First-principles data

With HISS, we obtain for In2CrAlO6 (R3) a calculated gap between filled and empty levels of 4.917 eV and a largest spin moment on one atom of 2.610 μB.